When a neutral O vacancy in La2NdCuAl2O9 in P-3c1 (O-rich) is calculated with r²SCAN, the formation energy E_f is 2.2 eV.
We ran r²SCAN on a neutral oxygen vacancy in brownmillerite-type dicalcium aluminate (O-rich) and found that its formation energy E_f is 6.3 eV.
When a neutral bismuth vacancy in hexagonal Bi3OTe3 in P63/m (Bi-rich) is calculated with r2SCAN+rVV10, the formation energy E_f is -0.1 eV.
We ran r²SCAN on a neutral oxygen vacancy in tetragonal strontium tantalum oxide SrTaO3 in I4/mcm (O-rich) and found that its formation energy E_f is 5.9 eV.
We ran r²SCAN on a neutral Mg vacancy in MgTlAs in P4/nmm (Mg-rich) and found that its formation energy E_f is 2.1 eV.
When a neutral oxygen vacancy in cubic Ti3(AsO4)4 in Fd-3 (O-rich) is calculated with HSE, the formation energy E_f is 1.7 eV.
When a neutral In vacancy in MgRh5In4 in C2/m (In-rich) is calculated with r²SCAN, the formation energy E_f is 2.7 eV.
We ran r²SCAN on a neutral O vacancy in La2Ir2O7 in Fd-3m (O-rich) and found that its formation energy E_f is 4.1 eV.
When a neutral aluminum vacancy in orthorhombic tungsten aluminum boride W3AlB3 in Cmcm (Al-rich) is calculated with r²SCAN, the formation energy E_f is 0.6 eV.
When a neutral nitrogen vacancy in trigonal lithium zirconium nitride (Li2ZrN2) in P-3m1 (N-rich) is calculated with r2SCAN+D4, the formation energy E_f is 4.6 eV.
When a neutral Ta vacancy in Ca4Ta2O9 in P-3c1 (Ta-rich) is calculated with r²SCAN, the formation energy E_f is 16.1 eV.
We ran r²SCAN on a neutral Pt vacancy in Pt8Al in P-31m (Pt-rich) and found that its formation energy E_f is 0.4 eV.
We ran r²SCAN on a neutral oxygen vacancy in rhombohedral BiIn3(BO3)4 in R-3c (O-rich) and found that its formation energy E_f is 5.3 eV.
We ran r²SCAN on a neutral selenium vacancy in rhombohedral magnesium scandium hafnium selenide MgSc2HfSe6 in R3 (Se-rich) and found that its formation energy E_f is 4.2 eV.
When a neutral platinum vacancy in orthorhombic LaPtAu intermetallic in Pmma (Pt-rich) is calculated with r²SCAN, the formation energy E_f is 0.9 eV.
We ran r2SCAN+rVV10 on a neutral nitrogen vacancy in monoclinic strontium tantalum nitride Sr2TaN3 in C2/c (N-rich) and found that its formation energy E_f is 3.9 eV.
We ran r²SCAN on a neutral gadolinium vacancy in triclinic gadolinium aluminum oxide Gd12Al12O35 in P1 (Gd-rich) and found that its formation energy E_f is 3.4 eV.
We ran r²SCAN on a neutral O vacancy in Ba3In2O6 in I4/mmm (O-rich) and found that its formation energy E_f is 3.8 eV.
We ran r²SCAN on a neutral Mg vacancy in YMgO in Cmce (Mg-rich) and found that its formation energy E_f is 0.6 eV.
When a neutral oxygen vacancy in tetragonal copper rhodium vanadium oxide CuRhVO6 in P-421m (O-rich) is calculated with r²SCAN, the formation energy E_f is 0.6 eV.
We ran r²SCAN on a neutral sulfur vacancy in triclinic K12BaY13BiS25 in P1 (S-rich) and found that its formation energy E_f is 5.2 eV.
When a neutral oxygen vacancy in tetragonal CsNbTeO6 in P4122 (O-rich) is calculated with r²SCAN, the formation energy E_f is 2.4 eV.
When a neutral palladium vacancy in orthorhombic Sr2Pd2Al intermetallic in Fdd2 (Pd-rich) is calculated with r²SCAN, the formation energy E_f is 1.9 eV.
When a neutral tungsten vacancy in tetragonal radium tungsten sulfide RaWS4 in I41/acd (W-rich) is calculated with r²SCAN, the formation energy E_f is 3.6 eV.